DFT results

With DFT-PBE, we obtain for Se-site As (AsSe) in a sheet of GaSe (5.56% As) a net spin moment of the cell of 1 μB and a largest spin moment on one atom of 0.156 μB.